Calculated properties

| compound | system | theory | remark | shortest Al–Ni bond [angstrom] | Al-Ni bond length (max) [angstrom] | Al-Al bond length (min) [angstrom] | longest Al-Al bond distance [angstrom] | surface–adsorbate Al–Mo bond length [angstrom] |
|---|---|---|---|---|---|---|---|---|
| clean NiAl(110) | surface Al atom (bonded to 6 Ni and 4 Al, and to Mo of the adsorbate; 0.1 Å above the adsorbate-free surface's top heavy atom; one of 2 alike) beside reacted Mo(CO)6 (split into C5MoO5 (on Al and Ni) and CO (on Ni)), coverage 1.08 × 10¹⁴ cm⁻² | r2SCAN+rVV10 | other products may be lower | 2.47 | 2.60 | 2.87 | 2.99 | 3.05 |